monoclinic Sb4AlGaN6 in Cm | r²SCAN | mean bond length between the Sb site and its 4 nearest neighbours: 2.343 Å
monoclinic InGaAl2Sb4 in Cm | r²SCAN | mean bond length between the Sb site and its 4 nearest neighbours: 2.713 Å
monoclinic In2Sb2AlP5 in Cm | PBEsol | mean bond length between the Sb site and its 4 nearest neighbours: 2.639 Å
monoclinic In4AlSbAs4 in Cm | r²SCAN | mean bond length between the Sb site and its 4 nearest neighbours: 2.739 Å
monoclinic Ga2NSb in Cm | PBEsol | mean bond length between the Sb site and its 4 nearest neighbours: 2.634 Å
monoclinic GaSb4As5 in Cm | r²SCAN | mean bond length between the Sb site and its 4 nearest neighbours: 2.984 Å
monoclinic AuSb4 in C2/c | r²SCAN | mean bond length between the Sb site and its 4 nearest neighbours: 2.941 Å
monoclinic Rb2AgSbO4 in P2_1/m | PBEsol | mean bond length between the Sb site and its 4 nearest neighbours: 1.905 Å
SbAlN2 in Cm | PBEsol | mean bond length between the Sb site and its 4 nearest neighbours: 2.351 Å
monoclinic ordered In0.375Al0.625Sb in Cm | PBEsol | mean bond length between the Sb site and its 4 nearest neighbours: 2.724 Å